DFT results

Formula	Space group	System	Theory	Remark	Substitution energy [eV]
C$_{6}$Cr$_{23}$	Fm$\bar{3}$m, no. 225	Cr-site Pb (4-fold site), substituted fraction x = 1/23	LDA	doubtful: it includes the strain energy of another functional's geometry	1.9